Simulation summary

| Compound | System | Functional | Remark | Result |
|---|---|---|---|---|
| clean W(100) surface | one impact of a neutral 8 eV He atom, normally incident, aimed 0.46 Å from a top-layer W atom and 1.80 Å from one 1.5 Å deep, substrate temperature 0 K, depths relative to the highest substrate atom, negative above it | r2SCAN molecular dynamics | one trajectory, not a mean | projectile depth d(t = 0.7 fs) -3.47 Å; projectile depth d(t = 4 fs) -2.82 Å; projectile depth d(t = 7.3 fs) -2.17 Å; projectile depth d(t = 10.7 fs) -1.52 Å; projectile depth d(t = 13.7 fs) -1.14 Å; projectile depth d(t = 16.4 fs) -1.26 Å |
| clean Pt(111) surface | one impact of a neutral 14.3 eV Xe atom, target at 0 K, bombarded at 45° to the normal, line of incidence 0.88 and 1.29 Å from two Pt atoms in the top surface plane, depth zero at the highest host atom, negative on the vacuum side | r2SCAN molecular dynamics | one trajectory, not a mean | projectile depth d(t = 1.3 fs) -4.23 Å; projectile depth d(t = 16.5 fs) -3.73 Å; projectile depth d(t = 30.6 fs) -3.27 Å; projectile depth d(t = 44.8 fs) -2.81 Å; projectile depth d(t = 59.1 fs) -2.35 Å; projectile depth d(t = 73.9 fs) -1.92 Å |